Crystal	Symmetry	Functional	Result
Ca$_6$Ti$_3$Ta$_5$N$_{14}$	#10	r2SCAN	density 7.60 g/cm^3; E$_{hull}$ (compound itself excluded from the hull) 37 meV atom⁻¹; crystal binding energy relative to isolated atoms 6.29 eV/atom; DOS(E$_F$) 0.30 per eV per atom
CaZn$_2$Al$_2$Ge$_2$	#164	PBEsol	modulus of elasticity in shear 44 GPa; Young's modulus (Y) 106 GPa